AlSc (Pm-3m), Ca replacing Al, chemical potentials bounded by the elemental phases or spontaneous vacancy formation, competing compounds not considered; r2SCAN meta-GGA (remark: not checked against measurements); defect formation energy of dissolved Ca, Sc-rich chemical potentials, bulk Ca reference 1.21 eV; defect formation energy of dissolved Ca, Al-rich chemical potentials, bulk Ca reference 2.19 eV
isolated Ir atom dissolved in sp²-bonded a-BN, q = +2 e, Fermi level in mid-gap, arithmetic mean over the global-minimum sites of the cells; HSE06 on r²SCAN geometries (remark: not checked against measurements; the glass is a bond-switching model; the glass settled further in some cells; an electronic state is unsure); incorporation energy relative to an isolated Ir atom -2.77 eV
VN (P-6m2), Au replacing vanadium, chemical potentials bounded by the elemental phases or spontaneous vacancy formation, competing compounds not considered; RPBE on r²SCAN geometries (remark: not checked against measurements); defect formation energy of dissolved Au, V-rich chemical potentials, bulk Au reference 7.20 eV; defect formation energy of dissolved Au, N-rich chemical potentials, bulk Au reference 5.25 eV
extra Ge atom in amorphous SiOₓ with x = 1.5, q = +1 e, Fermi level in mid-gap, arithmetic mean over the global-minimum sites of the cells; HSE06 on r²SCAN geometries (remark: not checked against measurements; the glass is a bond-switching model; charge or spin leaves the guest in some cells); incorporation energy relative to an isolated Ge atom -0.38 eV